compound; space group; system; method; BSE absorption cross-section at the first S K-edge peak [Mb]
(SF3)(BF4); P31; element: S; the Bethe-Salpeter equation for an X-ray absorption spectrum (on r2SCAN's bands); 1.48